Within isotropic Eliashberg theory in r2SCAN, Tc₃Sc₂Si (No. 166) (spin-orbit: if heavy) is found to have an isotropic Eliashberg T_c of 0.4 K. ZrNbN (P4/nmm) was studied in isotropic Eliashberg theory in r2SCAN, where its isotropic Eliashberg T_c equals 2.1 K. Within isotropic Eliashberg theory in r2SCAN, Ni₃CoP₈ (No. 148) (spin-orbit: if heavy) is found to have an isotropic Eliashberg T_c of 2.3 K. Be₄Au₃Pd (No. 146) was studied in isotropic Eliashberg theory in PBEsol, where its isotropic Eliashberg T_c equals 1.4 K. Within isotropic Eliashberg theory in r2SCAN, Ca3ZnAl2Si3 (P-62m) (spin-orbit: if heavy) is found to have an isotropic Eliashberg T_c of 1.2 K. Within isotropic Eliashberg theory in r2SCAN, Sc₆As₅Se (No. 12) is found to have an isotropic Eliashberg T_c of 0.0 K. Sc₆O₅N (No. 12) was studied in isotropic Eliashberg theory in r2SCAN, where its isotropic Eliashberg T_c equals 3.2 K. Within isotropic Eliashberg theory in r2SCAN, Sc₅O₆ (No. 12) is found to have an isotropic Eliashberg T_c of 5.9 K.